Task: estimate the ωB97M-V//PBE0-D3(BJ) result for the gas-phase reaction In(NEt2)3 + H2O → In(NEt2)2(OH) + HNEt2 (remark: not checked against measurements).
Answer: enthalpy change of the reaction at 298 K -24.1 kJ mol⁻¹, ΔG<sub>r</sub> at 298 K and 1 bar -37 kJ mol⁻¹, ΔG<sub>r</sub> at 500 K and 1 bar -48 kJ mol⁻¹ and ΔG<sub>r</sub> at 700 K and 1 bar -59 kJ mol⁻¹